Simulation summary

| Crystal | Case | Theory | Remark | Result |
|---|---|---|---|---|
| gas-phase dissociative ionization e⁻ + MgCl(SMe) → Mg(SMe)⁺ + Cl + 2 e⁻ | - | B2GP-PLYP-D3(BJ)//ωB97X-D3(BJ) | not checked against measurements | thermodynamic threshold energy at 0 K 11.73 eV |
| otherwise H-covered Si(001)-2×1 | reaction NH3(g) → NH2* + H* (dissociative adsorption) at the two atoms of one dimer (bare Si and bare Si), 2.36 nm² cell | transition-state theory on HSE06-D3(BJ)//r2SCAN+rVV10 with a CCSD(T) cluster correction | r2SCAN+rVV10 missed its lab check on barriers | decadic logarithm of the rate per available site in 1/s, from the gas phase over the barrier, at 1 Torr and 600 °C 4.6; decadic logarithm of the rate per available site in 1/s, from the gas phase over the barrier, at 1 Torr and 800 °C 4.3; decadic logarithm of the rate per available site in 1/s, from the gas phase over the barrier, at 1 Torr and 1000 °C 4.1; log10[k(400 °C)/s⁻¹], starting from the adsorbed state 6.7; log10[k(600 °C)/s⁻¹], starting from the adsorbed state 8.1; log10[k(800 °C)/s⁻¹], starting from the adsorbed state 9.0 |
| second intermediate in the aqueous cleavage of the Si-Si bond of SiF2-Si on an edge of a ten-atom cage cut from silicon and capped with H, as on a (100) face (a cluster model of silicon) by F⁻ | 3 further explicit waters, etchant at 1 mol/L, associative path; at this point: with the bond broken and a new group on the center | ωB97M-V/SMD//B3LYP-D4 | - | IAO partial charge of the central Si 1.68 e; IAO atomic charge on the departing Si atom -0.38 e; Wiberg index of the Si–O bond just formed 0.42 |
| dissociative ionization of gaseous SF$_5$ into SF$_4$ + F⁺ + 2 e⁻ by electron impact | - | B2GP-PLYP-D3(BJ)//ωB97X-D3(BJ) | not checked against measurements | thermodynamic threshold energy at 0 K 18.98 eV |
| RhCl(PF$_3$)* dissociation into RhCl* and PF$_3$* on N-precovered Rh(111) (6.0 N/nm²) | supercell area of 1.01 nm² | RPBE//rev-vdW-DF2 | the layer rearranges into a lower form than its reference; the layer has a lower arrangement that the search missed | reverse activation barrier from the separately adsorbed products 1.28 eV |
| amorphous SiO2 with 4.1 OH per nm² | C atom (in C2H7OSi; bonded to 3 H and Si; one of 2 alike) of the adsorbed product of the step O-SiMe2(NMe2)* + H2O → O-SiMe2(OH)* + HNMe2 (earlier: SiMe2(NMe2)2 binds at O-H and loses NMe2 as HNMe2), coverage 0.69 per nm² | r2SCAN+rVV10 | one small patch, and a learned potential made the glass; the surface is metastable, as it has a lower form; the product may have lower forms | r(C-H) 1.09 Å; r(C-Si) 1.84 Å; vertical offset Δz from the highest non-H atom of the pre-adsorption surface 1.9 Å |
| NO adsorbed on amorphous Al2O3 with 7.2 OH per nm² | coverage 0.90 per nm², intact | HSE06-D3//r2SCAN+rVV10 | not checked against measurements; one small patch, and a learned potential made the glass; the surface is metastable, as it has a lower form | E$_{slab}$+ads − E$_{slab}$ − E$_{ads}$,free -0.30 eV |
| polar Pca2₁ phase of ZrO$_2$ with 3.12 cat.% Al and F on 1.56% of anion sites | σ = 0, one Zr$_{31}$AlO$_{63}$F SQS supercell, coherent polarization reversal with polar/spacer layer exchange | r²SCAN | not checked against measurements | energy difference between the reversed and initial states at fixed dopant positions 14.4 meV per formula unit; spontaneous polarisation along c, taken as half the switched charge 46.8 μC/cm² |